Computed values

- YMn2Si2 [I4/mmm], in the ScMn2Si2 lattice: GGA-PBEsol D(E) averaged from about 0.2 eV below to about 0.2 eV above E_F 0.507 states/eV per atom, spin polarisation near the Fermi level 18.45 %, maximum local spin moment 1.590 Bohr magnetons; vs experiment: unstrained YMn2Si2 (I4/mmm): ordered moment = 2.4 μB (for Mn)
- Ru3Zn [P4/mmm], in the Co3Zn lattice: GGA-PBEsol D(E) averaged from about 0.2 eV below to about 0.2 eV above E_F 0.821 states/eV per atom, mean Fermi speed 5.079 10⁵ m/s
- ordered Cd0.4Zn0.6 [P-3m1]: GGA-PBEsol D(E) averaged from about 0.2 eV below to about 0.2 eV above E_F 0.228 states/eV per atom
- Ti4TaC4 [I4/m]: vdW-DF3-opt2 D(E) averaged from about 0.2 eV below to about 0.2 eV above E_F 0.421 states/eV per atom
- HfCdNAs [R-3m]: r2SCAN meta-GGA D(E) averaged from about 0.2 eV below to about 0.2 eV above E_F 0.379 states/eV per atom
- V2NbMoSi4 [Pmm2]: TPSS D(E) averaged from about 0.2 eV below to about 0.2 eV above E_F 0.615 states/eV per atom
- Zr2GaN [R-3m]: DFT-LDA D(E) averaged from about 0.2 eV below to about 0.2 eV above E_F 0.375 states/eV per atom, mean Fermi speed 4.561 10⁵ m/s, isotropic shear modulus μ (Hill approximation) 85.36 GPa, VRH Young's modulus 218.2 GPa, elastic tensor component C11 295.3 GPa, elastic tensor component C12 85.80 GPa
- MgAg3B [P63/mmc]: HSE06 hybrid DFT D(E) averaged from about 0.2 eV below to about 0.2 eV above E_F 0.122 states/eV per atom
- Hf3SSe2Te3 [P3m1], -3% biaxial strain in the (0001) plane: rev-vdW-DF2 D(E) averaged from about 0.2 eV below to about 0.2 eV above E_F 0.258 states/eV per atom
- SrZn2PtGe [I4mm], on the lattice of SrMg2PtGe: SG4 D(E) averaged from about 0.2 eV below to about 0.2 eV above E_F 0.499 states/eV per atom
- CaAgCuSi2 [I-4m2], external pressure of 3 GPa: r2SCAN-L D(E) averaged from about 0.2 eV below to about 0.2 eV above E_F 0.278 states/eV per atom
- YAuNiGe2 [I-4m2]: r2SCAN meta-GGA D(E) averaged from about 0.2 eV below to about 0.2 eV above E_F 0.394 states/eV per atom, Drude ħω_p (rms average over x, y and z) 4.994 eV, in-plane Drude plasma frequency 4.399 eV, c-axis Drude plasma frequency 6.008 eV, directionally averaged resistivity–mean free path product 13.36 10⁻¹⁶ Ω m², (ρλ)_ab 16.75 10⁻¹⁶ Ω m²